DFT results

Compound; Symmetry; Theory; Real part of the dielectric function at 633 nm; Imaginary part of the dielectric function at 633 nm
Y6BiSb3Se2; #12; r2SCAN+rVV10; 8.4; 6.8